First-principles data

r²SCAN run on amorphous In-Ga-Zn oxide (In:Ga:Zn = 3:1:2), O atom (bonded to 3 In and 1 Ga; 3.21 Å from the defect) at an O vacancy holding one H (charge -1; as H on metal; the missing O was bonded to 1 In and 2 Zn; nearest metals Zn at 1.8 Å, In at 1.9 Å, Zn at 1.9 Å, In at 3.1 Å and Ga at 3.5 Å) (remark: such values missed their lab check; a learned potential made the glass; it may ionize in a larger cell; metals trap two of the electrons, and in HSE06 such forms are almost never as stable as charge +1) finished: quadrupole coupling C_Q of ¹⁷O = -2.87 MHz, field-gradient asymmetry η = 0.78